Calculated properties

- GaZr₄C₃ in P6₃/mmc: DFT (r2SCAN) square root of the Fermi-surface average of v_F² 5.67 10⁵ m/s, unscreened plasma frequency along a 3.73 eV, intraband plasma frequency for b-axis polarisation 3.73 eV, plasma energy along the c direction 1.17 eV
- AlAgLi₂ in F4̄3m: DFT (r2SCAN) square root of the Fermi-surface average of v_F² 10.84 10⁵ m/s, unscreened plasma frequency along a 7.81 eV, intraband plasma frequency for b-axis polarisation 7.81 eV, plasma energy along the c direction 7.81 eV